Task: estimate the r2SCAN-L result for Ta2TiO6 (Cm, #8) (remark: doubtful: it includes the strain energy of another functional's geometry).
Answer: relative energy vs. the C2/m ordering with 67% heteroatomic pairs 0.064 meV/atom

Task: estimate the PET-OMat-S (machine-learned potential) result for TiSn2Te6 (R-3, #148) (R-3 ordering, 33% unlike pairs) (remark: doubtful: it includes the strain energy of another functional's geometry).
Answer: formation enthalpy -0.28 eV per atom

Q: What does r2SCAN meta-GGA give for CdZn3S2Te2 (R3m, #160)?
A: The ρ_calc is 5.147 g/cc, the average distance from each atom to its closest neighbor is 2.465 Å, the a is 4.131 Å, the lattice constant c is 41.13 Å and the average Zn-site bond length (4 nearest neighbors) is 2.489 Å.

Q: What does r2SCAN+rVV10 give for H4NiO2F2 (C2/m, #12)?
A: The ρ_calc is 3.166 g/cc, the average distance from each atom to its closest neighbor is 1.249 Å, the a is 6.176 Å, the length of lattice vector b is 7.543 Å, the lattice constant c is 3.036 Å and the β (conventional cell) is 100.1 deg.